With DFT-r2SCAN, we obtain for an O atom (neighbours Ga at 1.88 Å (which has 5 O), Ga at 1.89 Å (4 O), Zn at 1.95 Å (5 O), Zn at 2.47 Å (5 O)) in a-Ga-Zn-O (cation ratio Ga:Zn = 1:1) (pristine, quenched model 7) (remark: not checked against measurements; a learned potential made the glass) an initial-state O 1s binding-energy shift (relative to its element's mean in the defect-free film) of -0.38 eV.